DFT results

Mg4As2Se(110) slab (space group Fd-3m) by DFT-r2SCAN → surface energy 0.71 J/m2
InSbS4 (space group P2/m), (010) surface by r2SCAN+rVV10 → surface energy 0.40 J/m2
Li3YSb2(01-12) slab (space group P-3m1) by r2SCAN+rVV10 → surface energy 0.74 J/m2
HoScOs4(10-12) slab (space group P63mc) by DFT-r2SCAN → surface energy 2.36 J/m2
Th4N5H(11-1) slab (space group P2/m) by DFT-r2SCAN → surface energy 0.99 J/m2
NaCuSnTe2 (space group Pnma), (102) surface by r2SCAN+rVV10 → surface energy 0.31 J/m2
Li2Cu2HgZnSn2S8(101) slab (space group P-4) by DFT-r2SCAN (remark: may be polar) → surface energy 0.51 J/m2
Ca3Pd12Ag(321) slab (space group Im-3m) by DFT-r2SCAN → surface energy 1.34 J/m2
Sc2MnAl3 (space group R-3m), (01-15) surface by DFT-r2SCAN → surface energy 1.68 J/m2
Ir4Si3As2Te3(010) slab (space group Pc) by r2SCAN+rVV10 → surface energy 1.86 J/m2
SrCaSiO4(103) slab (space group P21/c) by DFT-r2SCAN → surface energy 0.95 J/m2
RhPtAs(110) slab (space group Fm-3m) by r2SCAN+rVV10 → surface energy 1.33 J/m2
Y2IrO6 (space group P21/c), (11-3) surface by DFT-r2SCAN → surface energy 1.01 J/m2
Nd6O7Se2(0001) slab (space group P-3m1) by DFT-r2SCAN → surface energy 0.98 J/m2
Co2NiSi(111) slab (space group F-43m) by DFT-r2SCAN → surface energy 2.20 J/m2
CaLaAl3O7(100) slab (space group P21) by DFT-r2SCAN → surface energy 1.36 J/m2